Computed values

compound; symmetry; system; functional; remark; result
ZrTaV4; F-43m; 1 + 1 superlattice; hybrid DFT (HSE06); -; "density of states within about 0.4 eV of the Fermi level 1.280 states/eV per atom; highest zone-centre vibration of the computed cell 239.3 cm⁻¹"
VSi2; I4/mmm; -; DFT (r2SCAN); -; density of states within about 0.4 eV of the Fermi level 0.396 states/eV per atom
Zn2Sn2Ge2P2BiAs; No. 1; 1 + 1 superlattice; v2-sregTM; -; density of states within about 0.4 eV of the Fermi level 0.138 states/eV per atom
HfVS4; P-3m1; -; DFT (LDA); -; "density of states within about 0.4 eV of the Fermi level 0.457 states/eV per atom; spin polarisation near the Fermi level 64.55 %; largest spin moment on one atom 0.990 μB"
HfNiAuAl; No. 164; -; r2SCAN+rVV10; -; density of states within about 0.4 eV of the Fermi level 0.418 states/eV per atom
Cu4Sn2BiSb; No. 187; 1 + 1 superlattice; DFT (r2SCAN); -; density of states within about 0.4 eV of the Fermi level 0.365 states/eV per atom
Y3ZrIr2Rh2; No. 123; 4 + 4 superlattice; DFT (LDA); doubtful: differences from other cells or methods may come from unequal k-meshes, smearings or other settings; density of states within about 0.4 eV of the Fermi level 0.497 states/eV per atom
HfZrCuAgSn4; No. 25; 1 + 1 superlattice; TPSS; -; density of states within about 0.4 eV of the Fermi level 0.431 states/eV per atom
TiNbW2C3; No. 10; 2 + 2 superlattice; DFT (r2SCAN); -; density of states within about 0.4 eV of the Fermi level 0.318 states/eV per atom
Ni3HgAlGa; No. 47; 2 + 2 superlattice; DFT (r2SCAN); -; density of states within about 0.4 eV of the Fermi level 0.462 states/eV per atom
Nb2Te2Se; No. 12; -; DFT (r2SCAN); -; density of states within about 0.4 eV of the Fermi level 0.377 states/eV per atom
Mg2Pd3Au3; No. 11; 2 + 2 superlattice; DFT (PBEsol); -; density of states within about 0.4 eV of the Fermi level 0.387 states/eV per atom
MnCoFe2; P4/mmm; 1 + 1 superlattice; OFR2; -; "density of states within about 0.4 eV of the Fermi level 0.851 states/eV per atom; spin polarisation near the Fermi level 14.79 %; largest spin moment on one atom 2.476 μB"
Li4CaPbP2H2; No. 12; 2 + 2 superlattice; hybrid DFT (HSE06); -; density of states within about 0.4 eV of the Fermi level 0.060 states/eV per atom
Ti2ZnCdMg4; P4/mmm; 1 + 1 superlattice; DFT (LDA); not the ground state; "density of states within about 0.4 eV of the Fermi level 0.896 states/eV per atom; largest spin moment on one atom 0.000 μB"
Ti6WIr5; Cmmm; -; DFT (PBEsol); -; density of states within about 0.4 eV of the Fermi level 0.863 states/eV per atom